sX-LDA predicts that a (110)-oriented surface of monoclinic Pb3S2Br2 (space group C2/m) (8.0 Å film) has a valence band maximum below the vacuum level of 6.1 eV.
r²SCAN gives a (11-20)-oriented surface of rhombohedral PbSnSe2 (space group R-3m) (8.5 Å film) a valence band maximum below the vacuum level of 4.5 eV.
BEEF-vdW gives a (11-20)-oriented surface of rhombohedral MgPtO3 (space group R3c) (7.7 Å film) a valence band maximum below the vacuum level of 6.4 eV.
GGA-PBEsol predicts that the (100) surface of Rb2AgBiCl6 (space group I4/m) (3.7 Å film) has a valence band maximum below the vacuum level of 5.3 eV.
HSE12 gives the (100) surface of SrSbO2Cl (space group Cmcm) (5.6 Å film) a valence band maximum below the vacuum level of 7.0 eV.
r²SCAN+rVV10 gives the (010) surface of In3AlN2As2 (space group Cm) (7.3 Å film) a valence band maximum below the vacuum level of 4.9 eV.
N12 gives a freestanding sheet of monoclinic CdGeBr4 (space group C2/m) (1 layer) a valence band maximum below the vacuum level of 6.3 eV.
GGA-PBEsol gives a (100)-oriented surface of monoclinic Mg3Hf2TiN6 (space group C2/m) (6.6 Å film) a valence band maximum below the vacuum level of 3.9 eV.
r²SCAN predicts that a (11-20)-oriented surface of hexagonal Na6AsBi (space group P-6m2) (7.9 Å film) has a valence band maximum below the vacuum level of 3.5 eV.
SOGGA gives a (11-20)-oriented surface of trigonal CoPbO6At (space group P312) (5.2 Å film) a valence band maximum below the vacuum level of 5.5 eV.
r²SCAN predicts that a freestanding sheet of monoclinic ScTaO4 (space group P2/m) (3 layers) has a valence band maximum below the vacuum level of 8.3 eV.
HSE predicts that the (11-20) surface of RbY2TlS4 (space group P-6m2) (6.0 Å film) has a valence band maximum below the vacuum level of 4.6 eV.
r²SCAN predicts that a (11-20)-oriented surface of rhombohedral InGaAl3P5 (space group R3m) (7.8 Å film) has a valence band maximum below the vacuum level of 5.8 eV.
HISS gives the (11-20) surface of GaAl2N2P (space group P3m1) (10.0 Å film) a valence band maximum below the vacuum level of 5.1 eV.
GGA-PBEsol gives a (100)-oriented surface of monoclinic RuAsSe (space group P2_1) (11.2 Å film) a valence band maximum below the vacuum level of 5.1 eV.
rMS-RPBEl predicts that a (110)-oriented surface of tetragonal Al2CS (space group I-42d) (10.6 Å film) has a valence band maximum below the vacuum level of 5.0 eV.